Calculated properties

Q: What does r²SCAN+rVV10 give for (Ca, Nb) co-doped monoclinic ZrO₂ (P21/c) with 6.25% Ca and 12.5% Nb on the cation sites (zero stress, one Zr₂₆Nb₄Ca₂O₆₄ special quasirandom structure (SQS))?
A: The mean Born effective charge of Nb is 6.16 e, the mean Born effective charge of Zr is 5.35 e, the mean Born effective charge of Ca is 2.57 e and the mean Born effective charge of O is -2.64 e.